Calculated properties

- AuAsTe₄ (C2/m, No. 12), (010) surface plane, t_film = 6.3 Å: HSE (remark: doubtful: this k-mesh is coarse for a metal) VBM depth below vacuum 5.17 eV
- YLF (YLiF₄): HISS computed lowest direct bandgap 11.47 eV [measured: band gap 10.48 eV]
- hafnium zirconium silver nitride Hf₂ZrAgN (P4/mmm, No. 123), neutral Bᵢ defect, supercell of 30 atoms: r²SCAN largest displacement of a host atom 0.159 Å
- gallium aluminum arsenide Ga₃Al₅As₈ (Cm, No. 8), Sn_Al defect (site 3 of 4), 1 of 20 replaced: r²SCAN a-axis lattice constant 13.95 Å, b-axis lattice constant 8.045 Å, lattice parameter c 6.970 Å, average nearest-neighbor distance at the 4-coordinate dopant site 2.609 Å, relative change in volume per atom 0.994 %